| Compound | Symmetry | Case | Theory | Result |
|---|---|---|---|---|
| (001)-oriented CoIr6Ru5 surface | Immm | 17.0 Å thick film | DFT (r2SCAN) | density of states within about 0.2 eV of the Fermi level 0.980 states/eV per atom; spin polarisation near the Fermi level -11.60 %; largest spin moment on one atom 2.019 μB |
| GeS2Sc3 | - | slab model of the (001) surface, film thickness ~11 Å, {110}-oriented with respect to the parent cubic axes | hybrid DFT (HSE06) | density of states within about 0.2 eV of the Fermi level 0.323 states/eV per atom |
| (100)-oriented NbPd8Ti2 surface | C2/m | 13.2 Å thick film | DFT (LDA) | density of states within about 0.2 eV of the Fermi level 0.709 states/eV per atom |
| PSb2Y3 | I4/mmm | - | DFT (LDA) | density of states within about 0.2 eV of the Fermi level 0.134 states/eV per atom |
| (100)-oriented CoH3Lu surface | Cmcm | 5.3 Å thick film | DFT-PBEsol | density of states within about 0.2 eV of the Fermi level 0.382 states/eV per atom; largest spin moment on one atom 0.887 μB |
| Ti3Ru4Al | I4/mmm | (100) surface, 8.6 Å film | DFT (r2SCAN) | density of states within about 0.2 eV of the Fermi level 0.605 states/eV per atom |
| CoPtCu4 | P-3m1 | (10-10) surface, 13.5 Å film | DFT-PBEsol | density of states within about 0.2 eV of the Fermi level 0.634 states/eV per atom; spin polarisation near the Fermi level -40.80 %; largest spin moment on one atom 1.643 μB |
| (11-20)-oriented Bi2La3Te surface | P-3m1 | 4.6 Å thick film | DFT (r2SCAN) | density of states within about 0.2 eV of the Fermi level 0.545 states/eV per atom |